1. MgFeSi2O6 (C2/c): r2SCAN+U total magnetic moment per atom 0.00 μB/atom
2. BaCo$_{2}$(PO$_{4}$)$_{2}$·H$_{2}$O (C2, #5): r2SCAN+U total magnetic moment per atom 0.00 μB/atom